DFT results

Q: What does hybrid DFT (HSE06) give for the complex formed by a Mg-for-Hf substitution and an Y-for-Hf substitution in monoclinic HfO<sub>2</sub> (in its lowest form at each charge) (remark: the supercell may bias an open shell's anisotropy; not checked against measurements)?
A: The formation energy sensitivity to equibiaxial tensile strain in the (001) plane for the defect with charge 0, ∂E<sub>form</sub>/∂ε is -109 meV/% and the strain derivative of the defect formation energy under uniaxial tension along [100], charge state 0 is -73 meV/%.